Simulation summary

Compound	Space group	System	Theory	Remark	Result
α-quartz silicon dioxide	P3_221	point defect Fe_i, net spin 3 μB at charge -1 and 2 μB at charge -2, in a metastable form at charge -2	DFT (r2SCAN)	one vibration describes it poorly; such values missed their lab check	Huang–Rhys factor on the q = -1 potential energy surface, starting from the q = -2 structure 31; effective phonon frequency ħΩ for charge state -1 in the -1/-2 configuration coordinate diagram 29 meV; effective phonon frequency ħΩ for charge state -2 in the -1/-2 configuration coordinate diagram 28 meV; emission FWHM at 0 K for hole capture in charge state -2 0.50 eV
monoclinic hafnia	-	point defect Ni_Hf, net spin 2 μB at charge -2 and 1 μB at charge -3	DFT (r2SCAN)	one vibration describes it poorly; such values missed their lab check	Huang–Rhys factor on the q = -2 potential energy surface, starting from the q = -3 structure 59; effective phonon frequency ħΩ for charge state -2 in the -2/-3 configuration coordinate diagram 24 meV; effective phonon frequency ħΩ for charge state -3 in the -2/-3 configuration coordinate diagram 18 meV